Computed values

gaseous WCl5(py)⁻, triplet, anion of: pentachloro(pyridine)tungsten by ωB97M-V//ωB97X-D3(BJ) (remark: the singlet is spin-contaminated, so the true gap is probably about twice this) -> electronic energy of the singlet relative to the triplet 0.33 eV
gaseous Cu(thd)2⁺, triplet, cation of: bis(2,2,6,6-tetramethyl-3,5-heptanedionato)copper by ωB97M-V//ωB97X-D3(BJ) (remark: the singlet is spin-contaminated, so the true gap is probably about twice this; a ground state's spin is unsure) -> electronic energy of the singlet relative to the triplet 0.02 eV